At the CHGNet 0.3.0 (machine-learned potential) level, Pd2Cl5F3 (space group Cm) (remark: without LO-TO splitting) shows a highest zone-center phonon of 509 cm⁻¹.
According to DFT-r2SCAN, Ga2InP3 (space group I-4m2) ((001) plane strained biaxially by +1.2%) has a lattice constant a of 3.997 Å, a lattice constant c of 16.71 Å, a density of 4.319 g/cm³, a mean distance to the nearest neighbour of 2.412 Å, a shortest distance from In to its first shell of neighbours of 2.530 Å and a longest distance from In to its first shell of neighbours of 2.530 Å.